## chalcopyrite CuGaSe2
rSCAN results
calculated lowest direct bandgap: 0.539 eV
experimental value: band gap 1.68 eV (bulk)

## Ta3Mo2VC6 in Pm, -1.5% (100) biaxial strain
SevenNet-0 (machine-learned potential) results
atomic volume: 10.6 Å3/atom

## K2TaNbO6 in R3m, +3% biaxial strain in the (0001) plane
DFT-r2SCAN results
calculated bandgap: 2.92 eV
experimental value: unstrained KTa0.5Nb0.5O3 (alloy): band gap 3.6 eV

## W3Mn3Pt2 in P-6m2, -3% biaxial strain in the (11-20) plane
PET-OMat-S (machine-learned potential) results
atomic volume: 13.7 Å3/atom